Computed values

According to HSE06 on r2SCAN+rVV10 geometries, w-Ga0.75Sc0.25N:Al with Al at 33.3% of cation sites (zero stress, single Ga20Al16Sc12N48 SQS, homogeneous polarization switching via the nonpolar h-BN-like phase) has a calculated band gap (at the transition state) of 3.27 eV.

According to r2SCAN+rVV10//rev-vdW-DF2, Ni(111) with adsorbed CH3N(C)CH2CNC (remark: the same calculation in rev-vdW-DF2 missed its lab check) has a formation energy (against CH4(g), NH3(g) and H2(g)) of 7.75 eV.